Calculated properties

Compound  Symmetry  Functional  Bulk elastic modulus [GPa]
Ga2Th  I41/amd, tetragonal  r2SCAN  102